First-principles data

hafnium oxide (Pca21), Al_Hf-Ta_Hf pair, charge +1, spin 1/2, about C1 symmetry, nucleus: O with 1 Al at 1.95 Å and 2 Hf at 2.33 to 2.46 Å, with the most spin by PBEsol on HSE06 geometries (remark: the electron may be partly the host's own) -> isotropic ¹⁷O hyperfine coupling a -26.0 MHz, axial ¹⁷O hyperfine coupling b (A∥ = a + 2b) -88.8 MHz, quadrupole coupling eQVzz/h of ¹⁷O -8.66 MHz, net spin on the atom (in its Voronoi cell) 0.593 electrons
monoclinic ZrO2 (P21/c), Mg on Zr's site next to N on O's site, charge +2, spin 1/2, on the O site with 3 Zr at a mean 2.09 Å, about C1 symmetry, nucleus: O with 1 N at 1.36 Å and 2 Zr at 2.17 to 2.28 Å, 1.36 Å from the atom with the most spin by DD-PBE0 on HSE06 geometries -> isotropic ¹⁷O hyperfine coupling a -9.91 MHz, axial ¹⁷O hyperfine coupling b (A∥ = a + 2b) -22.8 MHz, quadrupole coupling eQVzz/h of ¹⁷O -11.7 MHz, net spin on the atom (in its Voronoi cell) 0.127 electrons
alpha-alumina, Ga_Al-Zn_Al pair, charge +1, spin 1, about C1 symmetry, nucleus: O with 3 Al at 1.89 to 2.03 Å and 1 Zn at 2.23 Å, with the most spin by PBEsol on HSE06 geometries (remark: HSE06, which gave the structure, may spread the hole too far) -> isotropic ¹⁷O hyperfine coupling a -8.49 MHz, axial ¹⁷O hyperfine coupling b (A∥ = a + 2b) -31.4 MHz, quadrupole coupling eQVzz/h of ¹⁷O -6.23 MHz, net spin on the atom (in its Voronoi cell) 0.399 electrons